{"formula": "potassium platinum fluoride (KPtF6)", "case": "(11-20)-oriented film, ≈7-Å-thick layer", "xc": "AM05", "work function [eV]": 8.16}
{"formula": "Hf2TiNbSi8", "sg": "Pm", "xc": "DFT (r2SCAN)", "density of states within about 0.4 eV of the Fermi level [states/eV per atom]": 0.337}
{"formula": "intermetallic LaIrAl3", "case": "(100)-oriented film, about 9 Å thick, with indium in place of the outermost aluminum", "xc": "rVV10", "remark": "doubtful", "density of states within about 0.2 eV of the Fermi level [states/eV per atom]": 0.725}
{"formula": "MoW2Si5C8", "sg": "R3m", "xc": "DFT (r2SCAN)", "lattice constant a [Å]": 3.098, "lattice constant c [Å]": 65.26}
{"formula": "CdAg2SiS4", "sg": "Pmn21", "case": "Sb replacing Cd, 1-in-4 replacement", "xc": "DFT (r2SCAN)", "net spin moment of the cell [μB]": 1, "largest spin moment on one atom [μB]": 0.303}
{"formula": "α-GaAgO2", "sg": "R-3m", "case": "Pd replacing Ga, 1-in-7 replacement", "xc": "hybrid DFT (HSE06)", "remark": "doubtful: it includes the strain energy of another functional's geometry", "substitution energy [eV]": 4.48}
{"formula": "intermetallic Ti2TaMo3", "sg": "P3m1", "xc": "EAM (force field)", "remark": "without LO-TO splitting", "top optical phonon [cm⁻¹]": 286}
{"formula": "SnCd2GeAs4 (100) surface", "sg": "I-4", "case": "film 6.0 angstroms in thickness", "xc": "PET-OMAD-S (machine-learned potential)", "surface energy [J/m²]": 0.47}
{"formula": "magnesium vanadium bromide (Mg2VBr6)", "sg": "C2/m", "case": "2D form, 1-layer", "xc": "r2SCAN+D3(BJ)", "net moment [μB per atom]": 0.33}
{"formula": "In5GaAs3Sb3", "sg": "P3m1", "case": "neutral In vacancy (site 1 of 5), 36-atom cell", "xc": "hybrid DFT (HSE06)", "computed gap between filled and empty levels [eV]": 0.000}
{"formula": "yttrium scandium indium nitride (YSc2In3N6)", "sg": "P4mm", "case": "neutral Sc antisite on the In site (site 1 of 3), cell size N_atoms = 48", "xc": "DFT (LDA)", "computed widest gap near the Fermi level [eV]": 0.295, "computed gap between filled and empty levels [eV]": 0.295}
{"formula": "CoPt6In", "sg": "Pmmm", "case": "Ru substituting for Co, 1 in 4", "xc": "DFT (r2SCAN)", "remark": "doubtful", "substitution energy [eV]": 0.55}
{"formula": "intermetallic Ca2Zn3Al", "sg": "Cm", "case": "Ag replacing Zn (site 1 of 3), 16.7% Ag doping", "xc": "DFT-PBEsol", "density of states within about 0.4 eV of the Fermi level [states/eV per atom]": 0.501}
{"formula": "tantalum aluminum germanide (Ta4AlGe)", "sg": "P4/mcc", "case": "Nb replacing Ta, 1-in-16 replacement", "xc": "DFT (r2SCAN)", "density of states within about 0.4 eV of the Fermi level [states/eV per atom]": 0.565}
{"formula": "Te2BiAsCl2", "sg": "Cm", "xc": "HSE06+D3", "density [g/cm³]": 5.492, "mean distance to the nearest neighbour [Å]": 2.712, "lattice constant a [Å]": 26.74, "lattice constant b [Å]": 4.043, "lattice constant c [Å]": 7.069, "β of the conventional cell [°]": 105.1}
{"formula": "β-TiAl2O5", "case": "Mo replacing Ti, 1-in-6 replacement", "xc": "MS0", "remark": "doubtful: it includes the strain energy of another functional's geometry", "substitution energy [eV]": 4.67}
{"formula": "lanthanum copper gallium germanide (LaCu2GaGe)", "sg": "P4/nmm", "case": "(100) face, film 8.4 angstroms in thickness", "xc": "DFT (LDA)", "density of states within about 0.2 eV of the Fermi level [states/eV per atom]": 0.794}
{"formula": "LiH3SO", "sg": "C2/m", "xc": "PBEsol+D3", "mean electron mass [electron masses]": 0.51}
{"formula": "magnesium zinc oxide (MgZn6O7)", "sg": "Imm2", "case": "neutral missing Zn atom (site 1 of 3), cell size N_atoms = 28", "xc": "r2SCAN+D3(BJ)-ATM", "computed widest gap near the Fermi level [eV]": 1.286, "computed gap between filled and empty levels [eV]": 0.000}
{"formula": "yttrium aluminum selenide (Y3AlSe2)", "sg": "Immm", "case": "(001) face, film 12.7 angstroms in thickness", "xc": "r2SCAN+rVV10", "remark": "doubtful: it includes the strain energy of another functional's geometry", "surface energy [J/m²]": 1.19}
{"formula": "intermetallic LaPt2Ni3", "sg": "P6/mmm", "xc": "DFT (r2SCAN)", "density of states within about 0.4 eV of the Fermi level [states/eV per atom]": 0.777, "spin polarisation near the Fermi level [%]": -44.66, "shear modulus (Hill average) [GPa]": 63.94, "Young's modulus (Hill average) [GPa]": 169.1, "elastic constant C11 [GPa]": 232.2, "elastic constant C12 [GPa]": 128.2}
{"formula": "hafnium titanium niobium nitride (HfTi2NbN4)", "sg": "P4mm", "case": "neutral Ti antisite on the Nb site, cell size N_atoms = 32", "xc": "DFT (r2SCAN)", "mean outward shift of the defect site's first shell of neighbours [Å]": -0.051, "largest shift of a host atom [Å]": 0.058}
{"formula": "intermetallic Ca3Ag2Zn", "sg": "Cmmm", "case": "neutral interstitial H atom, 24-atom cell, μ_i = μ_i(pure element)", "xc": "DFT-PBEsol", "defect formation energy [eV]": -0.41}
{"formula": "ZrHf2SiC4 (11-20) surface", "sg": "P3m1", "case": "film 5.2 angstroms in thickness", "xc": "r2SCAN+SOC", "remark": "doubtful: it includes the strain energy of another functional's geometry", "surface energy [J/m²]": 1.93}